1. BaFeHO2 (P4/mmm): MACE-MPA-0 (machine-learned potential) B0 118 GPa
2. Co7Fe (Pmmm): PET-OMat-S (machine-learned potential) B0 173 GPa
3. Mo5Ta2 (C2/m): MACE-MPA-0 (machine-learned potential) B0 313 GPa
4. AuFe4Ta (F-43m): DFT-PBEsol B0 243 GPa
5. NbO2 (I41/amd): DFT-PBEsol B0 200 GPa; vs expt.: NbO2 (tetragonal, I41/a): bulk modulus 235.42 GPa (296 K, adiabatic, Hill average from single-crystal constants, ultrasonic pulse)
6. Mg2Pt9Ru (P4/mmm): DFT-HSE06 B0 232 GPa
7. AlFe4Hf5 (P4/mmm): DFT-PBEsol B0 162 GPa
8. FrKNaSb (P-3m1), in the FrRbNaSb lattice: PET-MAD-S 1.6+D3(BJ) (machine-learned potential) B0 10 GPa
9. BaHSeI (P63mc): DFT-r2SCAN B0 17 GPa
10. BeCd3S2Te2 (Pmm2): DFT-PBEsol B0 55 GPa
11. CsGaSe2 (C2/c): SOGGA B0 14 GPa
12. ordered Cd0.75Hg0.25S0.5Se0.5 (R3m): PET-OMat-S (machine-learned potential) B0 47 GPa
13. BeHgSe4Si (I-4): DFT-r2SCAN B0 46 GPa
14. Sn5GeSe6 (C2/m): MACE-MPA-0 (machine-learned potential) B0 48 GPa
15. Li3PSe4 (Pmn21): PET-OMAD-S (machine-learned potential) B0 27 GPa
16. FePt6W (P4/mmm): DFT-PBEsol B0 280 GPa